Crystal  Space group  System  Functional  Remark  Result
VNbO4  P-421m  spins ferromagnetic  rSCAN  -  total magnetic moment per atom 0.3 μB per atom
Pb3Ge13 (lead germanide)  #156  external pressure of 1 GPa  PBE  -  average DOS within approximately ±0.4 eV of the Fermi level 0.176 states/eV per atom
Sb4Ga2Se6Te3  -  sheet, +4% biaxial strain in its plane  PBE  doubtful  ionization potential 5.0 eV
Mn2FePt intermetallic  #123  -  PBE  -  average DOS within approximately ±0.2 eV of the Fermi level 0.878 states/eV per atom; spin polarization ratio near the Fermi energy 53.75 %; largest on-site spin moment 3.619 Bohr magnetons
In2GaAlSe6 (indium gallium aluminum selenide)  -  2D form, ε_biax = +6% in plane  PBE  -  calculated band-gap energy 1.1 eV
MgZnTe2  P3m1  -  HSE06  -  calculated min. direct gap 2.246 eV
Al3B3N5As  #38  -  rev-vdW-DF2  -  formation enthalpy -0.4 eV per atom
InBSb2  #160  -  r2SCAN  -  unit cell dimension a 4.145 Å; lattice parameter c 21.20 Å; density 5.830 g/cm^3; mean distance to the closest neighbouring atom 2.442 Å